As2 Ba1 Co6 in P4/mmm, +1.6% biaxial strain in the (001) plane
functional: PBEsol+DMFT
max. long-lived d moment (PM state): 1.178 Bohr magnetons
instantaneous d-shell moment (maximum over sites): 1.694 Bohr magnetons
m*/m_band: 2.617

Co1 Fe5 Ga2 in Pbam
functional: PBEsol+DMFT
max. long-lived d moment (PM state): 1.917 Bohr magnetons
instantaneous d-shell moment (maximum over sites): 2.388 Bohr magnetons

Ca1 Mg1 Pd2 Si2 in P-3m1
functional: PBEsol+DMFT
max. long-lived d moment (PM state): 0.012 Bohr magnetons
instantaneous d-shell moment (maximum over sites): 0.672 Bohr magnetons
m*/m_band: 1.005

manganese mononitride in I4/mmm, +1% biaxial strain in the (001) plane
functional: PBEsol+DMFT
max. long-lived d moment (PM state): 3.425 Bohr magnetons
instantaneous d-shell moment (maximum over sites): 3.651 Bohr magnetons

Co1 Ni5 in P4/mmm, +0.5% biaxial strain in the (001) plane
functional: PBEsol+DMFT
max. long-lived d moment (PM state): 1.112 Bohr magnetons
instantaneous d-shell moment (maximum over sites): 1.707 Bohr magnetons
m*/m_band: 2.352

Ga1 Ge5 Mn6 Zr1 in P-6m2
functional: PBEsol+DMFT
max. long-lived d moment (PM state): 1.685 Bohr magnetons
instantaneous d-shell moment (maximum over sites): 2.484 Bohr magnetons

Mg1 O3 V1 in Cmcm, -1% biaxial strain in the (010) plane
functional: PBEsol+DMFT
max. long-lived d moment (PM state): 1.012 Bohr magnetons
instantaneous d-shell moment (maximum over sites): 1.585 Bohr magnetons

Ir1 Pd2 in Pnma
functional: PBEsol+DMFT
max. long-lived d moment (PM state): 0.056 Bohr magnetons
instantaneous d-shell moment (maximum over sites): 0.769 Bohr magnetons
m*/m_band: 1.049

Co5 Fe1 Li2 in I4/mmm, on the lattice of FeCo5Zn2
functional: PBEsol+DMFT
max. long-lived d moment (PM state): 1.945 Bohr magnetons
instantaneous d-shell moment (maximum over sites): 2.411 Bohr magnetons

Co2 Pt5 Sn1 in I4/mmm
functional: PBEsol+DMFT
max. long-lived d moment (PM state): 1.582 Bohr magnetons
instantaneous d-shell moment (maximum over sites): 1.899 Bohr magnetons
m*/m_band: 3.752

O4 V1 W1 in Pmn2_1
functional: PBEsol+DMFT
max. long-lived d moment (PM state): 1.433 Bohr magnetons
instantaneous d-shell moment (maximum over sites): 1.982 Bohr magnetons
m*/m_band: 2.777

Ni1 O1 Zr3 in Cmcm, -1% biaxial strain in the (001) plane
functional: PBEsol+DMFT
max. long-lived d moment (PM state): 0.053 Bohr magnetons
instantaneous d-shell moment (maximum over sites): 1.058 Bohr magnetons
m*/m_band: 1.056

Cl6 Ga1 Ru1 in R-3
functional: PBEsol+DMFT
max. long-lived d moment (PM state): 0.899 Bohr magnetons
instantaneous d-shell moment (maximum over sites): 1.464 Bohr magnetons

Mo1 Pt7 in I4/mmm
functional: PBEsol+DMFT
max. long-lived d moment (PM state): 0.332 Bohr magnetons
instantaneous d-shell moment (maximum over sites): 1.823 Bohr magnetons
m*/m_band: 1.058

PbNi2F6 in P-31m
functional: PBEsol+DMFT
max. long-lived d moment (PM state): 1.931 Bohr magnetons
instantaneous d-shell moment (maximum over sites): 1.948 Bohr magnetons

Au1 Cu2 Ga1 S4 in Fmm2
functional: PBEsol+DMFT
max. long-lived d moment (PM state): 0.019 Bohr magnetons
instantaneous d-shell moment (maximum over sites): 0.419 Bohr magnetons
m*/m_band: 1.007

paramontroseite vanadium dioxide
functional: PBEsol+DMFT
max. long-lived d moment (PM state): 0.701 Bohr magnetons
instantaneous d-shell moment (maximum over sites): 1.586 Bohr magnetons
m*/m_band: 2.128

Mn4 Ni5 in I4/mmm, +1.5% biaxial strain in the (001) plane
functional: PBEsol+DMFT
remark: not the ground state
max. long-lived d moment (PM state): 3.268 Bohr magnetons
instantaneous d-shell moment (maximum over sites): 3.493 Bohr magnetons

Fe1 Ge2 Mg6 in P-62m, -3% biaxial strain in the (11-20) plane
functional: PBEsol+DMFT
max. long-lived d moment (PM state): 1.591 Bohr magnetons
instantaneous d-shell moment (maximum over sites): 2.092 Bohr magnetons
m*/m_band: 3.882

W2Ir3Co3 in P-6m2, +1.5% biaxial strain in the (11-20) plane, other dimensions held
functional: PBEsol+DMFT
max. long-lived d moment (PM state): 0.363 Bohr magnetons
instantaneous d-shell moment (maximum over sites): 1.512 Bohr magnetons
m*/m_band: 1.492

Ni2 Si3 V1 in Ibam
functional: PBEsol+DMFT
max. long-lived d moment (PM state): 0.609 Bohr magnetons
instantaneous d-shell moment (maximum over sites): 2.034 Bohr magnetons
m*/m_band: 1.449

dicobalt boride in I4/mcm, -1% uniaxial strain along [110]
functional: PBEsol+DMFT
max. long-lived d moment (PM state): 0.439 Bohr magnetons
instantaneous d-shell moment (maximum over sites): 1.484 Bohr magnetons
m*/m_band: 1.737

Co13 Ti3 in P-6m2
functional: PBEsol+DMFT
max. long-lived d moment (PM state): 0.628 Bohr magnetons
instantaneous d-shell moment (maximum over sites): 1.615 Bohr magnetons
m*/m_band: 1.856

Ag1 Al4 Co3 in P3m1, on the lattice of Co3CuAl4
functional: PBEsol+DMFT
max. long-lived d moment (PM state): 0.590 Bohr magnetons
instantaneous d-shell moment (maximum over sites): 1.524 Bohr magnetons
m*/m_band: 1.806

Ag1 Al1 Ir1 Nb1 in P4_2/mmc
functional: PBEsol+DMFT
max. long-lived d moment (PM state): 0.155 Bohr magnetons
instantaneous d-shell moment (maximum over sites): 1.721 Bohr magnetons
m*/m_band: 1.089

Co2 Rh3 V3 in Immm, at 4 GPa
functional: PBEsol+DMFT
max. long-lived d moment (PM state): 0.627 Bohr magnetons
instantaneous d-shell moment (maximum over sites): 1.933 Bohr magnetons
m*/m_band: 1.462

chromium nitride in I4/mmm, -3% uniaxial strain along [100], other dimensions held
functional: PBEsol+DMFT
max. long-lived d moment (PM state): 2.602 Bohr magnetons
instantaneous d-shell moment (maximum over sites): 2.870 Bohr magnetons

Co1 Ge4 Pd1 Pt2 in Pm
functional: PBEsol+DMFT
max. long-lived d moment (PM state): 0.178 Bohr magnetons
instantaneous d-shell moment (maximum over sites): 1.377 Bohr magnetons
m*/m_band: 1.192

RhN2 in Pnnm
functional: PBEsol+DMFT
max. long-lived d moment (PM state): 0.118 Bohr magnetons
instantaneous d-shell moment (maximum over sites): 1.258 Bohr magnetons
m*/m_band: 1.101

Mn1 S3 Sc1 in Pnma
functional: PBEsol+DMFT
max. long-lived d moment (PM state): 3.987 Bohr magnetons
instantaneous d-shell moment (maximum over sites): 4.116 Bohr magnetons

Ir2 Ni1 Pt1 in P4/mmm
functional: PBEsol+DMFT
max. long-lived d moment (PM state): 0.131 Bohr magnetons
instantaneous d-shell moment (maximum over sites): 1.082 Bohr magnetons
m*/m_band: 1.122

Cr1 Sb1 Zr1 in Pnma
functional: PBEsol+DMFT
max. long-lived d moment (PM state): 3.567 Bohr magnetons
instantaneous d-shell moment (maximum over sites): 3.811 Bohr magnetons